DFT results

Formula; System; Functional; Remark; Result
reaction Mo((CH3)3CN)2Cl2* → Mo((CH3)3CN)Cl2* + (CH3)3CN* on Mo(110) precovered with 2.3 (CH3)3CN per nm²; A = 1.75 nm²; rev-vdW-DF2; "this method missed its lab check on clean surfaces' barriers; the barrier may be too high, as the path starts above the reactants' lowest state"; "transition-state energy referenced to the vapor-phase reactant -1.91 eV; ΔETS relative to the clean surface (gas-phase reference for both) 3.19 eV"
reaction Cu(P(CH3)3)(Cp)* → Cu(cyclo[CCHCHCHCH])(P(CH3)3)* + H* on Al/Cu-terminated θ-CuAl2(101); -; RPBE//rev-vdW-DF2; -; transition-state energy referenced to the vapor-phase reactant 0.86 eV
reaction HI* → H* + I* on Rh(111) precovered with 1.9 (Cp) per nm²; A = 1.57 nm²; RPBE//rev-vdW-DF2; "any barrier to entering the layer is left out; the saddle is mainly another motion than the bond's breaking"; transition-state energy referenced to the vapor-phase reactant 0.19 eV
step N2O* → N2* + O* on p-cymene-precovered Ru(0001) (0.6 p-cymene/nm²); 1.59 nm² cell, cymene: p-cymene; r2SCAN+rVV10//rev-vdW-DF2; "the same calculation in rev-vdW-DF2 missed its lab check on clean surfaces' barriers; any barrier to entering the layer is left out"; transition-state energy referenced to the vapor-phase reactant -1.40 eV
HCOOH* → HCO* + OH* on the Ir(111) surface with 1.9 (EtCp) nm⁻² preadsorbed; A = 1.61 nm²; rev-vdW-DF2; "this method missed its lab check on clean surfaces' barriers; any barrier to entering the layer is left out"; transition-state energy referenced to the vapor-phase reactant -0.31 eV
decomposition of chemisorbed or physisorbed SiHCl3 to surface-bound SiHCl2 and Cl on Si/Ti-terminated Ti5Si3(0001); -; rev-vdW-DF2; "this method missed its lab check; the saddle has no imaginary mode on a rigid slab; the program warned about an electronic state; the barrier may be too low, as DFT didn't follow the whole path; it probably has a faster way to split"; transition-state energy referenced to the vapor-phase reactant -2.57 eV
surface reaction SiH2Cl2_ad → SiHCl2_ad + H_ad on Si-terminated WSi2(112) (tetragonal phase) in the presence of 18.5 coadsorbed W per nm²; A = 1.24 nm²; rev-vdW-DF2; "this method missed its lab check on clean surfaces' barriers; the layer is metastable; only an estimate, as no saddle converged; a reactant or product has no intact minimum; further bonds break past the saddle"; transition-state energy referenced to the vapor-phase reactant -3.77 eV
reaction CoCp(CO)2* → CoCp(CO)* + CO* on Si-terminated CoSi2(111) precovered with 2.7 N(CH3)2 per nm²; A = 1.49 nm²; RPBE//rev-vdW-DF2; -; "transition-state energy referenced to the vapor-phase reactant 1.03 eV; ΔETS relative to the clean surface (gas-phase reference for both) -0.07 eV"